Computed values

HSEsol predicts that rutile TiO2 (space group P42/mnm) (-1.2% uniaxial strain along [001]) has a calculated energy band gap of 3.30 eV. As measured, unstrained TiO2 (rutile, P42/mnm) has a band gap of 3.0 eV (bulk).

vdW-DF-cx predicts that K2CaC2O6 (space group R-3m) has a harmonic average of the effective mass of holes over crystal directions of 2.226 m₀.

PW91 gives Zn6S5Se (space group P3m1) a calculated direct gap Eg,dir of 1.742 eV.

PBE+U predicts that orthorhombic Ni₂O₅Y₂ (space group Pbam, no. 55) has a formation energy per atom of -2.58 eV atom⁻¹.